First-principles data

We ran hybrid DFT (HSE06) on Li4CuAg3S4 [I-42m] (remark: doubtful: it includes the strain energy of another functional's geometry) and found that its energy of mixing from LiCuS and LiAgS in the P42/mmc structure is 4.076 meV/atom.